Simulation summary

According to GGA-PBE, Ba$_{2}$ZrTiO$_{6}$ (Pmm2, #25) (+0.5% biaxial strain in the (010) plane) has a unit cell dimension a of 4.160 angstrom, a lattice parameter b of 8.153 angstrom, a unit cell dimension c of 4.236 angstrom, a ρ$_{calc}$ of 5.892 g/cc, an average nearest-neighbour interatomic distance of 2.154 angstrom and a minimum distance from Ti to its nearest neighbors of 1.814 angstrom.